DFT results

DFT (r2SCAN) run on AlMg5Sc6 in Cmmm, orthorhombic finished: Re(ε) at 633 nm = -4.8, ε″(633 nm) = 19
DFT (r2SCAN) run on RhW3Nb4 in Pmmm, orthorhombic finished: Re(ε) at 633 nm = -12, ε″(633 nm) = 30
DFT (r2SCAN) run on Zn3Pd4Ti in I4/mmm, tetragonal finished: Re(ε) at 633 nm = 6.6, ε″(633 nm) = 35
DFT (r2SCAN) run on CuRhBaSb2 in P4/nmm, tetragonal finished: Re(ε) at 633 nm = -0.73, ε″(633 nm) = 7.8
DFT (r2SCAN) run on SrMnFeP2 in I-4m2 finished: Re(ε) at 633 nm = 7.4, ε″(633 nm) = 14
r²SCAN+rVV10 run on PdYBaSe3 in P21/m, monoclinic finished: Re(ε) at 633 nm = 8.1, ε″(633 nm) = 2.5
DFT (r2SCAN) run on Rh4ZrSc3 in R-3m, rhombohedral finished: Re(ε) at 633 nm = -3.5, ε″(633 nm) = 12
DFT (r2SCAN) run on Ag4Mg7Ca3 in C2/m, monoclinic finished: Re(ε) at 633 nm = -18, ε″(633 nm) = 6.7
DFT (r2SCAN) run on TmAu2 in I4/mmm finished: Re(ε) at 633 nm = 4.7, ε″(633 nm) = 25
DFT (r2SCAN) run on ScCoNiSn in F-43m finished: Re(ε) at 633 nm = 5.0, ε″(633 nm) = 29
DFT (r2SCAN) run on Zn2Ga3Al in Cmmm finished: Re(ε) at 633 nm = -45, ε″(633 nm) = 27
DFT (r2SCAN) run on CeSi5 in Immm, orthorhombic finished: Re(ε) at 633 nm = -3.8, ε″(633 nm) = 30
DFT (r2SCAN) run on NiCe2O2Se2 in P-4m2, tetragonal finished: Re(ε) at 633 nm = 2.4, ε″(633 nm) = 5.8
DFT (r2SCAN) run on LiPa2Pt3 in C2/m finished: Re(ε) at 633 nm = 2.5, ε″(633 nm) = 21
DFT (r2SCAN) run on SnHfMg2 in P4/mmm, tetragonal finished: Re(ε) at 633 nm = 0.55, ε″(633 nm) = 17
DFT (r2SCAN) run on PdRh2Mg6 in P-3m1, trigonal finished: Re(ε) at 633 nm = -7.0, ε″(633 nm) = 12
r²SCAN+rVV10 run on Ag3CaBa2Sb4 in P-4m2, tetragonal finished: Re(ε) at 633 nm = 10, ε″(633 nm) = 10
DFT (r2SCAN) run on MgRu2Si2 in I4/mmm finished: Re(ε) at 633 nm = -2.7, ε″(633 nm) = 23
DFT (r2SCAN) run on AuScSi in Pnma, orthorhombic finished: Re(ε) at 633 nm = 8.5, ε″(633 nm) = 26
DFT (r2SCAN) run on AlZnAu4 in C2/c, monoclinic finished: Re(ε) at 633 nm = -18, ε″(633 nm) = 21
DFT (r2SCAN) run on Sc7Ir2S2 in Imm2 finished: Re(ε) at 633 nm = 1.0, ε″(633 nm) = 13
DFT (r2SCAN) run on Ga5Rh4Co in P4/mmm, tetragonal finished: Re(ε) at 633 nm = 0.34, ε″(633 nm) = 15
DFT (r2SCAN) run on Bi3Nb12Ta in Pmmm, orthorhombic finished: Re(ε) at 633 nm = 0.32, ε″(633 nm) = 29
DFT (r2SCAN) run on Ca3MgZn4 in P4/mmm finished: Re(ε) at 633 nm = -9.0, ε″(633 nm) = 10